First-principles data

According to r²SCAN, the (001) surface of LaNiSi2 (Cmcm) (4.1 Å film) has an E_vac − EF of 3.60 eV.
According to PBEsol, the h-Al2Ti (010) surface (12.1 Å thick film) has an E_vac − EF of 4.32 eV.
According to PBEsol, the TeSe (110) surface (P4/mmm) (8.6 Å thick film) has an E_vac − EF of 4.48 eV.
According to PBEsol, the (001) surface of B20 RhSi (P213) (9.4 Å film) has an E_vac − EF of 4.62 eV.
At the PBEsol level, the elemental silver (0001) surface (R-3m) (7.0 Å thick film) shows an E_vac − EF of 4.73 eV. Experimentally, Ag (Fm-3m) has a work function of 4.64 eV.
According to PBEsol, the NiCeAs (11-20) surface (P6_3/mmc) (4.0 Å thick film) has an E_vac − EF of 3.66 eV.
At the r2SCAN+rVV10 level, the mercuric telluride (100) surface (I-4m2) (11.8 Å thick film) shows an E_vac − EF of 4.56 eV. As measured, HgTe (F-43m) has a work function of 5.9 eV.
At the PBE level, the C54 titanium disilicide (100) surface (Fddd) (4.8 Å thick film) shows an E_vac − EF of 3.89 eV. When TiSi2 (Fddd) is measured, the work function is 3.95 eV.
At the PBEsol level, a (111) surface slab of gold (approx. thickness 7 Å, Cu instead of the outermost Au) shows an E_vac − EF of 4.73 eV.
According to PBEsol, the (10-10) surface of HfN (P63/mmc) (8.1 Å film) has an E_vac − EF of 3.79 eV. Experimentally, HfN (Fm-3m) has a work function of 3.7 eV.
According to WC, a (10-10) surface slab of tantalum mononitride (approx. thickness 8 Å, W instead of the outermost Ta) has an E_vac − EF of 4.60 eV.
At the RPBE level, the (010) surface of PdNiGeSi (Pmc21) (17.7 Å film) shows an E_vac − EF of 3.98 eV.